Task: estimate the LAK on r2SCAN geometries result for an O atom (bonded to 1 In, 1 Ga and 2 Zn; 2.72 Å from the defect) at an O vacancy (charge 0; the missing O was bonded to 1 In and 3 Zn; nearest metals In at 1.6 Å, Zn at 1.8 Å, Zn at 2.2 Å, Zn at 2.6 Å and In at 3.2 Å) in amorphous InGaZnO4 (remark: such values missed their lab check; a learned potential made the glass).
Answer: ¹⁷O quadrupolar coupling constant C_Q 1.68 MHz